First-principles data

Mg₂PbS₃ [P-3m1] | HSE06 hybrid DFT | mean atomic volume 20.4 Å³ per atom
Pd₂Cu₇ [P-31m], (11-20) facet, 6.8 Å film | r2SCAN meta-GGA | surface formation energy 1.72 J m⁻²